First-principles data

Compound & System & Functional & Remark & Log10 of the rate constant of crossing the barrier in s⁻¹ (from the adsorbed state, 25 °C) & Log10 of the rate constant of crossing the barrier in s⁻¹ (from the adsorbed state, 250 °C) & Log10 of the rate constant of crossing the barrier in s⁻¹ (from the adsorbed state, 600 °C) \\
\hline
α-cristobalite SiO2(101) with 4.9 Cl per nm² & etch step (*O)SiCl3 + HCl(g) + H2O(g) → *OH + H2O(g) + SiCl4(g) (HCl breaking the last Si-O back bond, with H2O as the proton's relay; once the site has reacted with 2 HCl), 1.63 nm² cell & transition-state theory on rev-vdW-DF2//r2SCAN+rVV10 & r2SCAN+rVV10 missed its lab check on barriers & -15.0 & -4.1 & 1.7 \\